{"compound": "Bi3S5", "space_group": "P-1", "method": "r²SCAN+rVV10", "magnetic moment per atom [μ_B/atom]": 0.00}
{"compound": "barium scandium telluride (Ba2Sc2Te5)", "space_group": "Pnma", "method": "r2SCAN", "magnetic moment per atom [μ_B/atom]": 0.00}
{"compound": "V-Pd-Cu compound VPd4Cu3", "space_group": "Im-3m", "method": "r2SCAN", "magnetic moment per atom [μ_B/atom]": 0.00}
{"compound": "magnesium scandium oxide (MgSc2O4)", "space_group": "Pbam", "method": "r2SCAN", "magnetic moment per atom [μ_B/atom]": 0.00}
{"compound": "yttrium scandium aluminum oxide (YScAl2O6)", "space_group": "I4_1/a", "method": "r2SCAN", "magnetic moment per atom [μ_B/atom]": 0.00}
{"compound": "Ni-Pd compound NiPd2", "space_group": "Immm", "method": "PBEsol", "magnetic moment per atom [μ_B/atom]": 0.50}
{"compound": "lanthanum cobalt hafnium nitride (LaCoHf2N4)", "space_group": "Cmcm", "method": "r2SCAN", "remark": "the magnetic order is undecided", "magnetic moment per atom [μ_B/atom]": 0.25}
{"compound": "Nd2Pd3Sb4", "space_group": "P21/m", "method": "r²SCAN+rVV10", "remark": "4f moments left out", "magnetic moment per atom [μ_B/atom]": 0.00}
{"compound": "Mg2VSe4F", "space_group": "Pm", "method": "r²SCAN+rVV10", "remark": "the magnetic order is undecided", "magnetic moment per atom [μ_B/atom]": 0.22}
{"compound": "Ga2TiO4Se", "space_group": "Pnma", "method": "r²SCAN+U+rVV10", "magnetic moment per atom [μ_B/atom]": 0.00}
{"compound": "lanthanum niobium oxide (La2NbO5)", "space_group": "I4/m", "method": "r2SCAN", "magnetic moment per atom [μ_B/atom]": 0.00}
{"compound": "nickel molybdenum oxide (Ni2Mo3O8)", "space_group": "P6_3mc", "method": "r²SCAN+U+rVV10", "remark": "the magnetic order is undecided", "magnetic moment per atom [μ_B/atom]": 0.31}
{"compound": "calcium gallium antimonide (CaGaSb2)", "space_group": "Cm", "method": "r2SCAN", "magnetic moment per atom [μ_B/atom]": 0.00}
{"compound": "Fe-Os compound FeOs", "space_group": "P-6m2", "method": "r2SCAN", "magnetic moment per atom [μ_B/atom]": 0.00}
{"compound": "BaFe2O3(OH)2·7H2O", "space_group": "P-1", "method": "r²SCAN+U+rVV10", "magnetic moment per atom [μ_B/atom]": 0.00}
{"compound": "Fe-Os-Al compound Fe5OsAl2", "space_group": "P4_2/mcm", "method": "r2SCAN", "magnetic moment per atom [μ_B/atom]": 1.63}